MgAl₂GeN₄ in Pmn2₁; MPB, on r²SCAN with the gap of HSE06; least pitch of two waveguides at 1310 nm 2035 nm